Calculated properties

Compound  Symmetry  System  Method  Remark  ΔE_core per unit dislocation length, referenced to the core configuration most stable in r2SCAN [eV/Å]
AlN  P63mc  perfect basal screw dislocation, Burgers vector 1/3⟨11-20⟩, line along ⟨11-20⟩, core structure: glide set, reconstructed with a double period, dipole array with cores 15 Å apart  HSE06 on r2SCAN geometries  the same calculation in r2SCAN missed its lab check  0.442